Pd2Si(11-21) on SrMg(100)
functional: r²SCAN+rVV10
work of separation: 2.26 J m-2
smallest cross-interface atomic separation: 2.56 Å
interfacial contact potential: 1.69 eV